Calculated properties

InEt3 adsorbed on α-cristobalite SiO2(101) with 4.9 single silanols per nm², coverage 0.61 per nm², intact | r2SCAN+rVV10 | deformation energy of the surface 0.15 eV | deformation energy of the adsorbate 0.07 eV | interaction energy of the deformed adsorbate and surface -1.26 eV | nonlocal dispersion term of the adsorption energy -0.45 eV
N2O adsorption on Si(100)-2×1 with a single F on each atom of every dimer, coverage 0.85 × 10¹⁴ cm⁻², molecular state | r2SCAN+rVV10 (remark: at best metastable, as a reacted form is lower in r2SCAN+rVV10) | deformation energy of the surface 0.01 eV | deformation energy of the adsorbate 0.00 eV | interaction energy of the deformed adsorbate and surface -0.40 eV | nonlocal dispersion term of the adsorption energy -0.16 eV | zero-point energy change on adsorption 0.02 eV | highest harmonic wavenumber of the adsorbate 2357 cm-1
N,N'-dimethyl-2,4-pentanediimine (enamine) adsorbed on hydroxylated α-Al2O3(0001), with 15.3 bridging OH per nm², coverage 0.73 per nm², intact | r2SCAN+rVV10 | deformation energy of the surface 0.11 eV | deformation energy of the adsorbate 0.03 eV | interaction energy of the deformed adsorbate and surface -1.21 eV | nonlocal dispersion term of the adsorption energy -0.56 eV
CoCp(CO)2 adsorbed on β-Si3N4(0001) with 6.0 NH2 and 6.0 NH per nm², coverage 0.67 per nm², intact | r2SCAN+rVV10 | deformation energy of the surface 0.02 eV | deformation energy of the adsorbate 0.00 eV | interaction energy of the deformed adsorbate and surface -0.59 eV | nonlocal dispersion term of the adsorption energy -0.36 eV
acetic acid adsorbed on chlorinated monoclinic HfO2(-111), with 2.3 terminal Cl and 6.9 bridging Cl per nm², coverage 0.76 × 10¹⁴ cm⁻², molecular state | r2SCAN+rVV10 | deformation energy of the surface 0.81 eV | deformation energy of the adsorbate 0.15 eV | interaction energy of the deformed adsorbate and surface -1.64 eV | nonlocal dispersion term of the adsorption energy -0.29 eV
CHF3 adsorbed on bare TiN(100), coverage 0.86 per nm², intact | r2SCAN+rVV10 (remark: the program warned about an electronic state) | deformation energy of the surface 0.01 eV | deformation energy of the adsorbate 0.01 eV | interaction energy of the deformed adsorbate and surface -0.45 eV | nonlocal dispersion term of the adsorption energy -0.21 eV | zero-point energy change on adsorption 0.02 eV | highest harmonic wavenumber of the adsorbate 3129 cm-1
SiH3(NMe2) adsorbed on chlorinated rutile TiO2(110), with 2.6 terminal Cl and 2.6 bridging Cl per nm², coverage 0.87 × 10¹⁴ cm⁻², molecular state | r2SCAN+rVV10 (remark: at best metastable, as a reacted form is lower in r2SCAN+rVV10) | deformation energy of the surface 0.09 eV | deformation energy of the adsorbate 0.06 eV | interaction energy of the deformed adsorbate and surface -1.10 eV | nonlocal dispersion term of the adsorption energy -0.38 eV
clean Si-Co-Si trilayer-terminated CoSi2(111) with adsorbed Co2(CO)8, coverage 0.91 × 10¹⁴ cm⁻², molecular state | r2SCAN+rVV10 (remark: at best metastable, as a reacted form is lower in r2SCAN+rVV10) | deformation energy of the surface 0.17 eV | deformation energy of the adsorbate 2.78 eV | interaction energy of the deformed adsorbate and surface -4.14 eV | nonlocal dispersion term of the adsorption energy -0.75 eV
Ti(OtBu)4 adsorbed on bare Cu(111), coverage 0.67 per nm², intact | r2SCAN+rVV10 | deformation energy of the surface 0.00 eV | deformation energy of the adsorbate 0.03 eV | interaction energy of the deformed adsorbate and surface -1.17 eV | nonlocal dispersion term of the adsorption energy -0.89 eV
COS adsorbed on Ru(0001), with a quarter layer of O in hcp hollows (2×2), coverage 0.99 per nm², intact | r2SCAN+rVV10 (remark: partly dissociated, with a bond stretched by over 18%; at best metastable, as a reacted form is lower in r2SCAN+rVV10) | deformation energy of the surface 0.34 eV | deformation energy of the adsorbate 2.74 eV | interaction energy of the deformed adsorbate and surface -4.96 eV | nonlocal dispersion term of the adsorption energy -0.43 eV | zero-point energy change on adsorption 0.00 eV | highest harmonic wavenumber of the adsorbate 1418 cm-1
NMe3 adsorbed on 4H-SiC(0001), with one OH on each top Si atom, coverage 1.02 × 10¹⁴ cm⁻², molecular state | r2SCAN+rVV10 (remark: an idealized termination) | deformation energy of the surface 0.26 eV | deformation energy of the adsorbate 0.01 eV | interaction energy of the deformed adsorbate and surface -0.87 eV | nonlocal dispersion term of the adsorption energy -0.29 eV
CF adsorbed on the bare (111) facet of Ir, coverage 0.98 × 10¹⁴ cm⁻², molecular state | r2SCAN+rVV10 | deformation energy of the surface 0.25 eV | deformation energy of the adsorbate 0.04 eV | interaction energy of the deformed adsorbate and surface -5.77 eV | nonlocal dispersion term of the adsorption energy -0.19 eV | zero-point energy change on adsorption 0.10 eV | highest harmonic wavenumber of the adsorbate 1183 cm-1
HF on the AlN(0001) surface with three F atoms per four top-layer Al, coverage 1.00 × 10¹⁴ cm⁻², molecular state | r2SCAN+rVV10 (remark: partly dissociated, with a bond stretched by over 18%; the slab has an unscreened polarization field; a bond of the surface opens) | deformation energy of the surface 0.77 eV | deformation energy of the adsorbate 1.02 eV | interaction energy of the deformed adsorbate and surface -3.49 eV | nonlocal dispersion term of the adsorption energy -0.08 eV | zero-point energy change on adsorption 0.04 eV | highest harmonic wavenumber of the adsorbate 1395 cm-1
trisilylamine adsorbed on W(110), with half a layer of O in threefold hollows (2×1), coverage 0.88 per nm², intact | r2SCAN+rVV10 (remark: at best metastable, as a reacted form is lower in r2SCAN+rVV10) | deformation energy of the surface 0.18 eV | deformation energy of the adsorbate 0.25 eV | interaction energy of the deformed adsorbate and surface -1.42 eV | nonlocal dispersion term of the adsorption energy -0.61 eV